DFT results

Q: What does HSE06//r2SCAN+rVV10 give for the reaction O(surface) + 1/2 S2(g) → S(surface) + 1/2 O2(g) on previously adsorbate-free noncrystalline InGaZnO4 surface in which 12.0 oxygen atoms per nm² have been exchanged for sulfur (1.16 nm² surface cell) (remark: not checked against measurements; a rebuilt layer, which a real surface needn't reach; one patch of a glass that a learned potential made; the slab may be too thin)?
A: The mean ΔE_rxn from zero up to this coverage is 0.83 eV.

Task: estimate the rev-vdW-DF2//r2SCAN+rVV10 result for the reaction HF(g) → F(surface) + 1/2 H2(g) on W(110) slab, initially bare, with F surface coverage of 1.2 atoms per square nanometre (0.85 nm² surface cell) (remark: r2SCAN+rVV10 missed its lab check).
Answer: mean ΔE_rxn from zero up to this coverage -1.17 eV

Task: estimate the rev-vdW-DF2//r2SCAN+rVV10 result for the reaction N(surface) + 3/2 F2(g) → 3 F(surface) + 1/2 N2(g) on AlN(10-10), with one F on each top Al and one H on each top N, after replacing 4.3 N per nm² by 3 F each (0.93 nm² surface cell) (remark: not checked against measurements; a rebuilt layer, which a real surface needn't reach).
Answer: mean ΔE_rxn from zero up to this coverage -9.95 eV

Q: What does RPBE//r2SCAN+rVV10 give for the reaction NH2(surface) + 1/2 Br2(g) → Br(surface) + 1/2 N2(g) + H2(g) on β-Si3N4(0001) with 6.0 NH2 and 6.0 NH per nm², after replacing 6.0 NH2 per nm² by Br (1.50 nm² cell) (remark: not checked against measurements)?
A: The mean ΔE_rxn from zero up to this coverage is 0.07 eV.